BaSrPdAl [R3m], neutral Al-on-Pd antisite, 28-atom cell, from the pure elements by PBEsol => defect formation energy 1.17 eV
rhombohedral PtNb7 [R-3m], neutral niobium monovacancy (V(Nb)) (site 2 of 3), platinum-rich, 32 atoms/cell by PET-MAD-S 1.6 (machine-learned potential) => defect formation energy 1.59 eV
trigonal CrTi2N3 [P-3m1], neutral nitrogen monovacancy (V(N)) (site 2 of 3), 48-atom cell, chemical potentials of the pure elements by MACE-MPA-0 (machine-learned potential) => defect formation energy 1.81 eV
monoclinic PdTi10Sb5 [C2], neutral titanium monovacancy (V(Ti)) (6-fold site), 32-atom cell, chemical potentials of the pure elements by r2SCAN => defect formation energy 1.83 eV
monoclinic ordered In0.6Ga0.4Sb [Cm], neutral interstitial gallium (Ga(i)), 30-atom cell, chemical potentials of the pure elements by MACE-MPA-0 (machine-learned potential) => defect formation energy 0.96 eV
tetragonal RuCr8 [I4/mmm], neutral chromium monovacancy (V(Cr)) (8-fold site), ruthenium-rich, 27 atoms/cell by AM05 (remark: doubtful: it includes the strain energy of another functional's geometry) => defect formation energy 2.89 eV
CdI3 [C2], neutral Cd vacancy, 32-atom cell, Cd-rich by PBEsol => defect formation energy 2.77 eV
AgAuSn [F-43m], neutral Au vacancy, 24-atom cell, from the pure elements by MACE-MPA-0 (machine-learned potential) => defect formation energy 0.74 eV